PBE0-D3(BJ)//ωB97X-D3(BJ) gives the gas-phase dissociative electron attachment e⁻ + GaF3(SMe2) → GaF2(SMe2)⁻ (as loosely held pieces) + F (remark: not checked against measurements) a thermodynamic threshold energy at 0 K of 3.08 eV.
r2SCAN-D4//ωB97X-D3(BJ) gives gaseous Cu(acac)(C2H4) (name: (acetylacetonato)(ethylene)copper) (remark: not checked against measurements; an electronic state is unsure) a vertical ionisation energy (VIE) of 7.79 eV.